| formula | case | method | remark | result |
|---|---|---|---|---|
| a-SiO<sub>2</sub> with an OH site density of 4.1 sites/nm² | reaction O-[C3H9Si]* + Cu(dmap)2 → O-Cu(dmap)* + [C3H9Si]dmap (Cu(dmap)2 = bis(1-dimethylamino-2-propoxo)copper) at a full inhibitor layer of (dimethylamino)trimethylsilane (bound by SiMe3(NMe2) + H* → SiC3H9* + C2H7N; 2.8 per nm²), 1.45 nm² cell | HSE06-D3(BJ)//r2SCAN+rVV10 | not checked against measurements; an unconfirmed saddle; crowded by its periodic images; one patch of a glass that a learned potential made; the slab has a lower form | reaction barrier from the adsorbed state 2.51 eV |
| TiN(111) terminated by a full O overlayer where the next N plane would sit, with one H per three O | bis(tert-butylimido)bis(dimethylamido)molybdenum adsorbed, 1.62 nm² cell | r2SCAN+rVV10 | - | minimum interatomic distance between N of the adsorbed molecule and H of the substrate surface 1.49 Å; maximum Mo-N bond elongation upon adsorption 4 %; net charge of the adsorbed molecule by Bader charge analysis 0.15 e |
| (0001) surface of β-Si<sub>3</sub>N<sub>4</sub> bearing 6.0 chlorine atoms and 6.0 NH groups per square nanometer | bis(cyclopentadienyl)ruthenium adsorbed, 1.50 nm² cell, gas at 10 Pa | transition-state theory on r2SCAN+rVV10 | not checked against measurements | lg θ<sub>eq</sub> for molecular adsorption at 250 °C, with no reactions considered -8.8 |
| hydroxylated (0001) surface of wurtzite ZnO with 5.6 bridging OH groups per nm² | reaction [C6H6N]* + HfCl4 → Cl* + [C6H6N]HfCl3 at a full inhibitor layer of aniline (bound by aniline + OH* → C6H6N* + H2O; 4.9 per nm²), less one molecule per cell,, 1.44 nm² cell, gas at 10 Pa | transition-state theory on HSE06-D3(BJ)//r2SCAN+rVV10 | not checked against measurements; from a constrained structure, not a true saddle; the constraint may raise the top; the polar slab has an unscreened field; with estimated vibrations | log10 of the forward rate constant from the adsorbed state (s⁻¹) at 250 °C 1.0 |
| bare Mo(110) | reaction InCp → C5H4In* + H* (by C-H scission; InCp = (cyclopentadienyl)indium) at a full inhibitor layer of (dimethylamino)trimethylsilane (bound by SiMe3(NMe2) → SiC5H14N* + ½ H2; 2.0 per nm²), 1.54 nm² cell, gas at 10 Pa | transition-state theory on rev-vdW-DF2//r2SCAN+rVV10 | not checked against measurements; a higher saddle may lie on the way; from a constrained structure, not a true saddle; the inhibitors move aside, over an unknown barrier; the top may be a constrained point on the way into the layer; with estimated vibrations | log10 of the net rate per site in s⁻¹ at 150 °C, ignoring competing reactions -2.9; log10 of the net rate per site in s⁻¹ at 250 °C, ignoring competing reactions -2.3; log10 of the net rate per site in s⁻¹ at 350 °C, ignoring competing reactions -1.9 |
| disordered RuO2 layer on Ru(0001), with 3.8 OH per nm² (a model of ruthenium's native oxide) | reaction hexyne → C6H9* + H* (by C-H scission; hexyne = 3-hexyne), 1.57 nm² cell | r2SCAN+rVV10 | not checked against measurements; one patch of a glass that a learned potential made | ΔE<sub>r</sub> for forming the adsorbed products from the non-interacting reactants -1.02 eV |
| a-Ta<sub>2</sub>O<sub>5</sub> with an OH site density of 4.7 sites/nm² | reaction O-H* + MoCl5 → O-MoCl4* + HCl at a full inhibitor layer of trimethoxy(propyl)silane (bound by Si(nPr)(OMe)3 + H* → SiC5H13O2* + CH4O; 1.6 per nm²), 1.27 nm² cell, gas at 10 Pa | transition-state theory on r2SCAN+rVV10 | not checked against measurements; one patch of a glass that a learned potential made; the slab has a lower form; with estimated vibrations | log10 of the net rate per site in s⁻¹ at 250 °C, ignoring competing reactions -1.3; log10 of the net rate per site in s⁻¹ at 400 °C, ignoring competing reactions -1.1; log10 of the net rate per site in s⁻¹ at 550 °C, ignoring competing reactions -1.0 |
| hydroxylated monoclinic HfO2(-111), with 2.3 terminal OH and 2.3 bridging OH per nm² | reaction O-H* + MoO2Cl2 → O-MoO2Cl* + HCl at a full inhibitor layer of (dimethylamino)trimethylsilane (bound by SiMe3(NMe2) + H* → SiC3H9* + C2H7N; 3.1 per nm²), less one molecule per cell,, 1.31 nm² cell | r2SCAN+rVV10 | the reference layer relaxed to a lower form | Bader net atomic charge of the reacting O at the saddle point -1.28 e; Bader net atomic charge of the reacting H at the saddle point 0.45 e; Bader net atomic charge of the reacting Mo at the saddle point 2.63 e; Bader net atomic charge of the reacting Cl at the saddle point -0.52 e |
| a-Al<sub>2</sub>O<sub>3</sub> with an OH site density of 7.2 sites/nm² | reaction [C5H7O2]* + MoO2Cl2 → Cl* + [C5H7O2]MoO2Cl* at a full inhibitor layer of acetylacetone (enol) (bound by Hacac + OH* → C5H7O2* + H2O; 3.6 per nm²), less one molecule per cell,, 1.11 nm² cell, gas at 10 Pa | transition-state theory on rev-vdW-DF2//r2SCAN+rVV10 | not checked against measurements; a surface atom is drawn up, over an unknown barrier; from a constrained structure, not a true saddle; one patch of a glass that a learned potential made; the product can fall back, so it assumes a further step that takes 1 s; the slab has a lower form; the top may be a constrained point on the way into the layer; with estimated vibrations | log10 of the net rate per site in s⁻¹ at 550 °C, ignoring competing reactions -13.9 |
| bare CoSi<sub>2</sub>(111) slab with a Si-Co-Si top trilayer | inhibitor layer of aniline (bound by aniline → C6H6N* + H*), 1.10 nm² cell, 0.9 molecules per nm² | r2SCAN+rVV10 | - | average N-Co distance in the surface bonds 2.10 Å; average N-Si distance in the surface bonds 1.79 Å; average Bader charge on each molecule's largest adsorbed fragment -0.65 e; inhibitor-induced change in the dipole moment of the cell, relative to the uninhibited surface, positive if its positive end points away from the surface 0.54 e Å |
| Co(0001)-(1×1)-H with H in fcc sites | reaction Ru(tmm)(CO)3 → C7H5O3Ru* + H* (by C-H scission; Ru(tmm)(CO)3 = tricarbonyl(trimethylenemethane)ruthenium), 0.84 nm² cell | rev-vdW-DF2//r2SCAN+rVV10 | not checked against measurements | ΔE<sub>r</sub> for forming the adsorbed products from the non-interacting reactants 1.81 eV |
| Si(100)-(2×1), with one NH2 and one H on each dimer, and every NH2 on the same side of the row | MoOCl4 adsorbed, 1.18 nm² cell, gas at 10 Pa | transition-state theory on r2SCAN+rVV10 | not checked against measurements; an electron probably moves on adsorption | lg θ<sub>eq</sub> for molecular adsorption at 250 °C, with no reactions considered -0.1 |
| clean tungsten (110) surface | tetrakis(dimethylamido)hafnium adsorbed on a full inhibitor layer of acetone (bound by acetone → C3H5O* + ½ H2; 4.7 per nm²), 1.48 nm² cell | transition-state theory on rev-vdW-DF2//r2SCAN+rVV10 | not checked against measurements; with estimated vibrations | lg(k<sub>des</sub>/s⁻¹), molecular desorption, T = 150 °C 12.6 |
| clean ruthenium (0001) surface | reaction [C6H5O]* + Ru(tmm)(CO)3 → [C6H5O]Ru(tmm)(CO)2* + CO (Ru(tmm)(CO)3 = tricarbonyl(trimethylenemethane)ruthenium) at a full inhibitor layer of phenol (bound by phenol → C6H5O* + ½ H2; 2.5 per nm²), 1.57 nm² cell, gas at 10 Pa | transition-state theory on rev-vdW-DF2//r2SCAN+rVV10 | not checked against measurements; with estimated vibrations | log10 of the net rate per site in s⁻¹ at 150 °C, ignoring competing reactions -16.7; log10 of the net rate per site in s⁻¹ at 250 °C, ignoring competing reactions -13.8; log10 of the net rate per site in s⁻¹ at 350 °C, ignoring competing reactions -11.7 |
| bare Cu(111) | reaction Ru(PhEt)(Et-chd) → Ru(PhEt)* + Et-chd* (Ru(PhEt)(Et-chd) = (1-ethyl-1,4-cyclohexadiene)(ethylbenzene)ruthenium) at a full inhibitor layer of butanethiol (bound by BuSH → C4H9S* + ½ H2; 6.1 per nm²), 1.48 nm² cell, gas at 10 Pa | transition-state theory on optB88-vdW//r2SCAN+rVV10 | not checked against measurements; a structure isn't fully relaxed; a surface atom is drawn up, over an unknown barrier; from a constrained structure, not a true saddle; its electronic state is in doubt; with estimated vibrations | log10 of the forward rate constant from the adsorbed state (s⁻¹) at 250 °C -26.2 |
| OH-terminated a-MoO<sub>3</sub> (4.1 OH/nm²) as a model for molybdenum native oxide | bis(ethylcyclopentadienyl)ruthenium adsorbed on a full inhibitor layer of butanethiol (bound by BuSH + OH* → C4H9S* + H2O; 4.1 per nm²), 1.46 nm² cell | transition-state theory on HSE06-D3(BJ)//r2SCAN+rVV10 | not checked against measurements; one patch of a glass that a learned potential made; with estimated vibrations | Arrhenius E<sub>a</sub> for molecular desorption at 250 °C 0.83 eV; lg(k<sub>des</sub>/s⁻¹), molecular desorption, T = 150 °C 8.3; lg(k<sub>des</sub>/s⁻¹), molecular desorption, T = 250 °C 10.2; lg(k<sub>des</sub>/s⁻¹), molecular desorption, T = 350 °C 11.5 |
| wurtzite CoO(0001) with 5.7 bridging OH per nm² (a model of native cobalt oxide) | reaction O-[C6H11]* + MoO2Cl2 → O-MoOCl2(O[C6H11])* at a full inhibitor layer of 3-hexyne (bound by hexyne + H* → C6H11*; 2.8 per nm²), 1.40 nm² cell | HSE06-D3(BJ)//r2SCAN+rVV10 | not checked against measurements; an unconfirmed saddle; its electronic state is in doubt | apparent activation energy relative to the separated reactants 0.95 eV; reaction barrier from the adsorbed state 1.36 eV |
| hydroxylated monoclinic ZrO2(-111), with 4.5 bridging OH per nm², carrying the product of O-H* + MoOF4 → O-MoOF3* + HF | reaction MoOF3* + H2 → MoHOF2* + HF, 1.33 nm² cell, gas at 10 Pa | transition-state theory on HSE06-D3(BJ)//r2SCAN+rVV10 | not checked against measurements; includes a rearrangement of the surface; the saddle may be that of another motion | k<sub>B</sub> T² d ln k/dT for the reaction from the adsorbed state at 250 °C 1.18 eV; log10 of the forward rate constant from the adsorbed state (s⁻¹) at 250 °C 0.9 |
| TiC (100), bare | bis(ethylcyclopentadienyl)ruthenium adsorbed on a full inhibitor layer of butanethiol (bound by BuSH → C4H9S* + H*; 2.5 per nm²), less one molecule per cell,, 1.21 nm² cell | rev-vdW-DF2//r2SCAN+rVV10 | not checked against measurements | molecular adsorption energy (negative if bound) -1.08 eV |
| fully H-covered 4H-SiC(0001) with one adatom on each top Si site | reaction Mo(PhEt)2 → Mo(PhEt)* + PhEt (Mo(PhEt)2 = bis(ethylbenzene)molybdenum), 0.98 nm² cell | optB88-vdW//r2SCAN+rVV10 | r2SCAN+rVV10 missed its lab check on barriers; a lower path may exist; a structure isn't fully relaxed; on the hexagonally stacked one of this polytype's two terraces | apparent activation energy relative to the separated reactants 1.13 eV |
| pristine NiSi(010) in the Pnma setting, where b is the smallest lattice parameter | tetrakis(dimethylamido)hafnium adsorbed on a full inhibitor layer of aniline (bound by aniline → C6H6N* + H*; 2.7 per nm²), less one molecule per cell,, 1.13 nm² cell, gas at 10 Pa | transition-state theory on rev-vdW-DF2//r2SCAN+rVV10 | not checked against measurements; the slab has a lower form; with estimated vibrations | lg θ<sub>eq</sub> for molecular adsorption at 250 °C, with no reactions considered -6.5 |
| amorphous WO<sub>3</sub> with 4.1 OH/nm² (model of the native oxide on W) | reaction O-H* + Ru(EtCp)(dmpd) → O-Ru(dmpd)* + EtCpH (Ru(EtCp)(dmpd) = (2,4-dimethylpentadienyl)(ethylcyclopentadienyl)ruthenium), 1.46 nm² cell, gas at 10 Pa | transition-state theory on rev-vdW-DF2//r2SCAN+rVV10 | this method missed its lab check on sticking probabilities; one patch of a glass that a learned potential made | log10 of the net rate per site in s⁻¹ at 150 °C, ignoring competing reactions -0.6; log10 of the net rate per site in s⁻¹ at 250 °C, ignoring competing reactions -0.8; log10 of the net rate per site in s⁻¹ at 350 °C, ignoring competing reactions -0.9; log10 of the net rate per site in s⁻¹ at 450 °C, ignoring competing reactions -1.0 |
| θ-TaN(0001), with a full layer of NH in the places of the next N versus methylated amorphous SiO2 (a model of SiOCH), with 2.8 Si-CH3 and 1.4 OH per nm² | initial uptake of bis(ethylcyclopentadienyl)ruthenium with no inhibitor, precursor at 10 Pa | transition-state theory on r2SCAN+rVV10 (no better than guessing on published processes) | this method missed its lab check on sticking probabilities; first steps on ideal surfaces, not a film's selectivity; one patch of a glass that a learned potential made; the slab may have a lower form; this approach missed its lab check on selectivity; uptake on SiOCH may be too high | log10 relative uptake rate of TaN with a NH adlayer with respect to SiOCH at 250 °C -8.3; log10 relative uptake rate of TaN with a NH adlayer with respect to SiOCH at 350 °C -7.6 |
| bare Pt(111) | reaction [C5H4N]* + MoO2Cl2 → Cl* + [C5H4N]MoO2Cl* at a full inhibitor layer of pyridine (bound by pyridine → C5H4N* + ½ H2; 4.2 per nm²), 1.67 nm² cell, gas at 10 Pa | transition-state theory on rev-vdW-DF2//r2SCAN+rVV10 | not checked against measurements; an unconfirmed saddle; the adsorbed precursor is ionized, so this holds only at about one per cell; the product can fall back, so it assumes a further step that takes 1 s; with estimated vibrations | log10 of the net rate per site in s⁻¹ at 250 °C, ignoring competing reactions -20.3; log10 of the net rate per site in s⁻¹ at 400 °C, ignoring competing reactions -18.7; log10 of the net rate per site in s⁻¹ at 550 °C, ignoring competing reactions -17.6 |